Computed values

Task: estimate the r²SCAN+rVV10 result for SnMoN2 (P-6m2).
Answer: volume 13 Å³/atom

Q: What does r²SCAN give for tetragonal Y8MnFe4Sc2GaO24 (I41) (remark: the magnetic order is undecided)?
A: The largest atomic moment is 3.66 μB, the magnetisation is 0.09 T and the lead of parallel spins over the best other order is -15 meV per magnetic atom.

Q: What does OFR2 give for cubic Mn-Be-Al compound Mn2BeAl (F-43m)?
A: The formation energy is -0.2 eV/atom.

Task: estimate the HSE06 result for tetragonal CsMn4AsS3 (P42/m).
Answer: volume 25 Å³/atom

Q: What does r²SCAN+rVV10 give for orthorhombic NbCo3P2 (niobium cobalt phosphide) (Ama2)?
A: The volume is 12 Å³/atom.

Task: estimate the r²SCAN result for hexagonal ScAlCO (P63mc).
Answer: density 3.58 g/cm³, energy above competing phases -36 meV/atom and cohesive energy 6.45 eV/atom

Q: What does r²SCAN give for tetragonal Hf-Mo-Ru compound HfMoRu (P4mm)?
A: The volume is 16 Å³/atom.

Task: estimate the r²SCAN result for Ca2La3RuPb3 (P63/mcm).
Answer: density 7.28 g/cm³, energy above competing phases 45 meV/atom, cohesive energy 4.07 eV/atom and states at Fermi level 0.54 per eV per atom

Task: estimate the r²SCAN result for monoclinic Al3C2N (Cm).
Answer: net magnetic moment 0.0 μB/atom

Task: estimate the r²SCAN result for orthorhombic Mo3N4 (molybdenum nitride) (Cmcm).
Answer: density 7.63 g/cm³, cohesive energy 5.68 eV/atom and states at Fermi level 0.181 per eV per atom

Task: estimate the r²SCAN result for Cu6MgO8 (Fm-3m).
Answer: formation energy -1.0 eV/atom

Q: What does r²SCAN+rVV10 give for GeSe3S (P1)?
A: The formation energy is -0.2 eV/atom.

Task: estimate the r²SCAN result for a (11-1)-oriented surface of triclinic Li3MoO4(OH) (P-1).
Answer: surface energy 0.4 J/m2

Q: What does r²SCAN+rVV10 give for orthorhombic Zn3InAsTe3 (Pmm2)?
A: The shear modulus is 26 GPa and the Young's modulus is 66 GPa.

Task: estimate the r²SCAN result for AgZn5C3 (P-1).
Answer: density 6.41 g/cm³, energy above competing phases 64 meV/atom, cohesive energy 3.63 eV/atom and states at Fermi level 0.18 per eV per atom

Task: estimate the r²SCAN result for tetragonal Ta2Ir5Si (tantalum iridium silicide) (P-4m2).
Answer: density 18.22 g/cm³, energy above competing phases 90 meV/atom, cohesive energy 7.72 eV/atom and states at Fermi level 0.29 per eV per atom

Q: What does r²SCAN give for triclinic Sc2ZrTaN5 (scandium zirconium tantalum nitride) (P-1)?
A: The formation energy is -1.8 eV/atom.

Task: estimate the HSE06 result for triclinic K8SrCaW4ReO20(AsO4) (P1).
Answer: formation energy -2.2 eV/atom

Task: estimate the r²SCAN+rVV10 result for LaYSnSe5 (Pmc21) (no spin).
Answer: density 6.23 g/cm³, cohesive energy 4.78 eV/atom and states at Fermi level 0.035 per eV per atom

Q: What does r²SCAN give for monoclinic Rb3Y2(AsO4)3 (C2/c)?
A: The bulk modulus is 57 GPa.

Task: estimate the r²SCAN result for a (105)-oriented surface of tetragonal Hf2SnO2 (hafnium tin oxide) (I4/mmm).
Answer: surface energy 1.2 J/m2

Task: estimate the r²SCAN result for tetragonal YAuF6 (yttrium gold fluoride) (P4/mmm).
Answer: volume 17 Å³/atom

Q: What does r²SCAN give for orthorhombic calcium selenate (CaSeO4) (Imma)?
A: The volume is 14 Å³/atom.

Q: What does r²SCAN+rVV10 give for monoclinic Pt2GaSe5F (P21/m)?
A: The formation energy is -0.8 eV/atom.